DFT results

crystal, system, functional, remark, result
GeSe2 glass, "reaction Se-Se + HCl → Se-Cl + H-Se of one molecule with one Se-Se bond, at one 2.35 Å bond picked as typical, with the attacked Se bonded to 1 Se and 1 Ge, and the leaving Se to 1 Se and 1 Ge at an angle of 99° to the bond, with the molecule beside it, before it reacts", r²SCAN+rVV10, a learned potential made the glass, "r(Se_attacked···Se_leaving) 2.35 Å; distance between the attacked Se and the Cl of the molecule 5.83 Å; Cl–H distance (Cl from the molecule, H the transferred atom) 1.32 Å; distance between the leaving Se and the transferred H 6.69 Å"
amorphous As2Se3, "reaction Se-Se + H2O → Se-OH + H-Se of one molecule with one Se-Se bond, at one 2.31 Å bond picked as typical, with the attacked Se bonded to 1 Se and 1 As, and the leaving Se to 1 Se and 1 As at an angle of 103° to the bond, in the product", r²SCAN+rVV10, a learned potential made the glass, "r(Se_attacked···Se_leaving) 3.62 Å; distance between the attacked Se and the O of the molecule 1.82 Å; O–H distance (O from the molecule, H the transferred atom) 2.63 Å; distance between the leaving Se and the transferred H 1.53 Å"